First-principles data

Calculations on a Ca_Hf-Sr_Hf pair in monoclinic hafnia with r2SCAN meta-GGA yield a metastable transition level (-3/-4) above E_v of 1.28 eV.